Calculated properties

DFT-r2SCAN predicts that a Ga dangling bond (back-bonds to two As and one O) near Al2O3 on In0.5Ga0.5As(001) with a cation-terminated surface (0.5 Å into the In0.5Ga0.5As from interface 2, the lower cation-terminated (001) face of In0.5Ga0.5As against Al2O3, total charge -1, reaction: Ga-H + H in a bond of the channel → bare Ga + H2) (remark: one path at one site in one model; the bonds that change differ from those named; only H's modes are counted; not checked against measurements) has a ZPE correction to Ea,fwd with ordinary hydrogen (protium) of -0.095 eV, a ZPE(TS) − ZPE(initial state), D isotope of -0.067 eV, a zero-point vibrational energy correction to the reverse activation barrier, ordinary hydrogen (¹H) of -0.095 eV, a change in reverse barrier height due to zero-point energy, D case of -0.067 eV, a zero-point energy contribution to ΔE of reaction, with hydrogen of 0.000 eV and a ZPE correction to ΔE_rxn with D in place of H of 0.000 eV.

r²SCAN+rVV10 gives polar orthorhombic (Pca21) ZrO2 with Ce on 6.25% of the cation sites ((111) film at +1% biaxial strain, one quasi-random Zr30Ce2O64 cell, uniform polarization reversal through the tetragonal structure) a cell volume per cation at the saddle point of 34.68 Å³ and a computed band gap (at the transition state) of 2.54 eV.